Calculations on Ga5Sr in I4/mmm, no. 139 with r2SCAN yield a CIELAB lightness L* of 82, an a* (CIELAB colour) of 1, a CIELAB b* (+ yellow, − blue) of 1 and a chroma in the CIE L*a*b* colour space of 1. Calculations on AlMn2C in P63/mmc, no. 194 with r2SCAN yield a λ at the reflectance dip of 690 nm and a reflectivity at the dip wavelength of 48 %. With r2SCAN, we obtain for Hf2Zr3Al in Pmc21 an average Bader charge of Hf of -0.15 e, an average Bader charge of Zr of 0.43 e and an average Bader charge of Al of -0.99 e. Calculations on Pt9RuCr2 in P4/mmm, no. 123 with r2SCAN yield a Drude plasma frequency of 4.34 eV, an RMS Fermi velocity of 2.95 ×10⁵ m/s, a ρλ of 9.00 ×10⁻¹⁶ Ω m², a minimum plasma frequency of 3.49 eV, a maximum plasma frequency of 4.70 eV and a figure of merit ρλ along the optimal transport axis of 7.90 ×10⁻¹⁶ Ω m². With r2SCAN+rVV10, we obtain for AuLa3SiSe7 in P63, no. 173 a VB1–VB2 splitting of 0.00 eV. With r2SCAN, we obtain for Sr2CaB2O6 in R-3m, no. 166 a mean atoms-in-molecules (AIM) basin volume for Sr of 17.1 Å3, a mean atoms-in-molecules (AIM) basin volume for Ca of 11.4 Å3, a mean atoms-in-molecules (AIM) basin volume for B of 1.6 Å3 and a mean atoms-in-molecules (AIM) basin volume for O of 15.5 Å3. Calculations on C3H8ON2 in P21212, no. 18 with r2SCAN+rVV10 yield a hull distance of 93 meV/atom, a cohesive energy E_c of 4.22 eV/atom and a theoretical density of 1.30 g/cm^3. With r2SCAN, we obtain for KCdZn2B2O6F in P-31c, no. 163 a 3p orbital population per K atom (occupied states) of 6.0, a band center ε_3p − E_VBM of occupied K states of -11.80 eV, a 4d orbital population per Cd atom (occupied states) of 9.9, a band center ε_4d − E_VBM of occupied Cd states of -6.02 eV, a 3d orbital population per Zn atom (occupied states) of 9.9 and a band center ε_3d − E_VBM of occupied Zn states of -4.24 eV.